Calculated properties

formula, symmetry, theory, result
IrNiVTa, Pmmm, r2SCAN, tantalum electric field gradient (Vzz) 6.16 ×10²¹ V/m²; asymmetry parameter of the electric field gradient at Ta 0.22; size of the Ta NMR quadrupolar coupling CQ 472 MHz; highest Ta NQR frequency 101 MHz; asymmetry parameter of the electric field gradient at V 0.11
Ir3BaSi2, P6/mmm, r2SCAN, iridium electric field gradient (Vzz) 6.02 ×10²¹ V/m²; asymmetry parameter of the electric field gradient at Ir 0.44
Ga2PtSr2, C2/m, r2SCAN, platinum electric field gradient (Vzz) 22.3 ×10²¹ V/m²; asymmetry parameter of the electric field gradient at Pt 0.77
IrNi, C2/m, r2SCAN, iridium electric field gradient (Vzz) 6.33 ×10²¹ V/m²; asymmetry parameter of the electric field gradient at Ir 0.33
NaIrH2Cl8, C2/m, r²SCAN+rVV10, iridium electric field gradient (Vzz) 28.5 ×10²¹ V/m²; asymmetry parameter of the electric field gradient at Ir 0.05
Zn4AuPt3La2, P-4m2, r2SCAN, gold electric field gradient (Vzz) 12.2 ×10²¹ V/m²; asymmetry parameter of the electric field gradient at Au 0.00
Al4AuPdBa2, Amm2, r2SCAN, gold electric field gradient (Vzz) 20.4 ×10²¹ V/m²; asymmetry parameter of the electric field gradient at Au 0.56
Al4PtGd2Ge2, I4/mmm, r2SCAN, platinum electric field gradient (Vzz) 13.0 ×10²¹ V/m²; asymmetry parameter of the electric field gradient at Pt 0.06
CoNi2Pt, I-4m2, r2SCAN, platinum electric field gradient (Vzz) -0.81 ×10²¹ V/m²; asymmetry parameter of the electric field gradient at Pt 0.00
IrCo2Cr, Cmcm, r2SCAN, iridium electric field gradient (Vzz) 8.86 ×10²¹ V/m²; asymmetry parameter of the electric field gradient at Ir 0.06; size of the Ir NMR quadrupolar coupling CQ 175 MHz; highest Ir NQR frequency 87.4 MHz
AlAu2U, Pnma, r2SCAN, gold electric field gradient (Vzz) -15.4 ×10²¹ V/m²; asymmetry parameter of the electric field gradient at Au 0.40; size of the Au NMR quadrupolar coupling CQ 204 MHz; highest Au NQR frequency 105 MHz; asymmetry parameter of the electric field gradient at Al 0.37
AgPt2Sc4, R-3m, r2SCAN, platinum electric field gradient (Vzz) 3.67 ×10²¹ V/m²; asymmetry parameter of the electric field gradient at Pt 0.00; silver electric field gradient (Vzz) 0.10 ×10²¹ V/m²
Pt2CsB2, C2/m, r2SCAN, platinum electric field gradient (Vzz) 51.1 ×10²¹ V/m²; asymmetry parameter of the electric field gradient at Pt 0.05
AuSnPSe3, P-1, r²SCAN+rVV10, gold electric field gradient (Vzz) -33.0 ×10²¹ V/m²; asymmetry parameter of the electric field gradient at Au 0.21; size of the Au NMR quadrupolar coupling CQ 436 MHz; highest Au NQR frequency 220 MHz
IrRu2Fe, Pnma, r2SCAN, iridium electric field gradient (Vzz) 2.46 ×10²¹ V/m²; asymmetry parameter of the electric field gradient at Ir 0.01; size of the Ir NMR quadrupolar coupling CQ 48.6 MHz; highest Ir NQR frequency 24.3 MHz
GaPtRuTi, I-4m2, r2SCAN, platinum electric field gradient (Vzz) 14.0 ×10²¹ V/m²; asymmetry parameter of the electric field gradient at Pt 0.00
Ir2Rh4Zr2B, I4/mmm, r2SCAN, iridium electric field gradient (Vzz) -11.7 ×10²¹ V/m²; asymmetry parameter of the electric field gradient at Ir 0.00; size of the Ir NMR quadrupolar coupling CQ 231 MHz; highest Ir NQR frequency 116 MHz; boron electric field gradient (Vzz) -0.38 ×10²¹ V/m²
Y2MgAu4In, P4/mmm, r2SCAN, gold electric field gradient (Vzz) 1.11 ×10²¹ V/m²; asymmetry parameter of the electric field gradient at Au 0.33; size of the Au NMR quadrupolar coupling CQ 14.7 MHz; highest Au NQR frequency 7.48 MHz
AuCuPd2Sc4, R-3m, r2SCAN, gold electric field gradient (Vzz) -1.58 ×10²¹ V/m²; asymmetry parameter of the electric field gradient at Au 0.00; size of the Au NMR quadrupolar coupling CQ 20.8 MHz; highest Au NQR frequency 10.4 MHz
AuK4Br3, Cmmm, r²SCAN+rVV10, gold electric field gradient (Vzz) -0.56 ×10²¹ V/m²; asymmetry parameter of the electric field gradient at Au 0.79; size of the Au NMR quadrupolar coupling CQ 7.37 MHz; highest Au NQR frequency 4.05 MHz
MgHfPt4Si2, Amm2, r2SCAN, hafnium electric field gradient (Vzz) 9.82 ×10²¹ V/m²; asymmetry parameter of the electric field gradient at Hf 0.58
AuPtSrBa, P3m1, r2SCAN, platinum electric field gradient (Vzz) -38.9 ×10²¹ V/m²; asymmetry parameter of the electric field gradient at Pt 0.00; gold electric field gradient (Vzz) -48.5 ×10²¹ V/m²; asymmetry parameter of the electric field gradient at Au 0.00
Ga3Pd2IrMg3, P-62m, r2SCAN, iridium electric field gradient (Vzz) 17.2 ×10²¹ V/m²; asymmetry parameter of the electric field gradient at Ir 0.00
PtLaGeSi2, I4mm, r2SCAN, lanthanum electric field gradient (Vzz) 0.32 ×10²¹ V/m²; size of the La NMR quadrupolar coupling CQ 1.62 MHz; highest La NQR frequency 0.347 MHz; platinum electric field gradient (Vzz) 1.18 ×10²¹ V/m²; asymmetry parameter of the electric field gradient at Pt 0.00